Simulation summary

Crystal & Space group & Method & Real relative permittivity (n² − k²) at 633 nm & Absorptive part ε2 of the complex permittivity for 633 nm light \\
\hline
orthorhombic Ca2RuZn2 & #71 & r2SCAN meta-GGA & -1.5 & 16 \\
orthorhombic BaSn4Bi & #71 & r2SCAN meta-GGA & -14 & 19 \\
SrSn2Bi2 & P21/m & r2SCAN+rVV10 & -11 & 27 \\
orthorhombic HfTa5 & #65 & r2SCAN meta-GGA & -6.8 & 7.1 \\